- dried amorphous SiO$_2$ surface with strained, exposed Si and a free OH density of 1.4 nm⁻², C atom (in C5H7O2; bonded to 3 H and C; C-C 1.48 Å) of reacted acetylacetone (enol) (split into C5H7O2 (on Si) and H (on O)), coverage 0.69 per nm²: r2SCAN ΔSCF on r2SCAN+rVV10 geometries (remark: its lab check passed, but had no case like this; one small patch, and a learned potential made the glass; the surface is metastable, as it has a lower form; other products may be lower) BE(C 1s) relative to E$_{vac}$ of the surface prior to adsorption (single-line experimental calibration) 291.80 eV